First-principles data

## a-InGaZnO4, O atom (bonded to 3 In and 1 Zn; 3.63 Å from the defect) at interstitial H (charge -1; as H on metal; nearest metals Zn at 1.6 Å, Ga at 1.9 Å, Zn at 2.7 Å, Zn at 3.0 Å and Zn at 3.6 Å)
DFT-r2SCAN results
remark: such values missed their lab check; a learned potential made the glass; usually not the lowest form at this charge
oxygen-17 quadrupolar coupling C_Q: 2.04 MHz
asymmetry parameter η of the electric field gradient tensor: 0.64